Computed values

We ran PBEsol+DMFT on HfPdGe (space group P63mc) and found that its largest local d moment surviving at long times in the paramagnet is 0.015 μ_B, its largest instantaneous d-shell magnetic moment is 0.812 μ_B and its QP mass enhancement is 1.009.

We ran revTPSS on Ca1 O2 Sr1 (space group R$\bar{3}$m, rhombohedral) and found that its formation energy per atom is -2.87 eV atom⁻¹.

When Co2 Ge2 Lu1 (space group I4/mmm, tetragonal) (-1.5% [001] uniaxial strain) is calculated with DFT (r2SCAN), the mean lateral strain ε$_{lat}$ is 0.490 %.

We ran AM05 on Mo1 O6 W1 (space group Cmm2, orthorhombic) (remark: doubtful: the cell and its end members may not have kept one structure) and found that its mixing energy relative to WO$_{3}$ and MoO$_{3}$ in the P$\bar{4}$21m structure is 4.242 meV atom⁻¹.

We ran HISS+SOC on Pt6 Ta1 W1 (space group P$\bar{6}$m2, hexagonal) and found that its theoretical bandgap is 0.00 eV.

When Ag2 Ba1 Ca1 Cd2 (space group P$\bar{3}$m1, trigonal) (same cell size and shape as BaCaAu$_{2}$Ag$_{2}$) is calculated with DFT-PBEsol (remark: doubtful), the c-axis Drude plasma frequency is 2.944 eV and the ρλ along the c-axis is 28.01 10⁻¹⁶ Ω m².

We ran PET-MAD-S 1.6 (machine-learned potential) on Al1 B3 Ga2 N2 P4 (space group Cm, monoclinic) and found that its lowest optical-branch frequency at the BZ center (negative for an imaginary mode) is 85.28 1/cm.

We ran DFT-PBEsol on geikielite (MgTiO$_{3}$) ((11$\bar{2}$0) plane strained biaxially by +3%) and found that its static dielectric constant is 21.1. In the lab, unstrained MgTiO3 (R-3) shows a static permittivity of 16.5 (ceramic, microwave frequency, sintered at 1350 C, slow cooled).

We ran DFT (r2SCAN) on Mn3FeNi2 (space group P4/mmm) and found that its atomic volume is 12.2 Å³/atom.

When O8 Pb1 Sn1 Sr4 (space group C2/m, monoclinic) is calculated with DFT (r2SCAN), the atomic volume is 15.5 Å³/atom.

When Nb1 O1 (space group Pm$\bar{3}$m, cubic) (at 5 gigapascals) is calculated with DFT-PBEsol, the λ is 0.455 and the electronic mean free path at room temperature is 9.586 nm.

We ran N12 on ZrTi2InC (space group P4/mmm) and found that its lowest optical-branch frequency at the BZ center (negative for an imaginary mode) is 118.5 1/cm.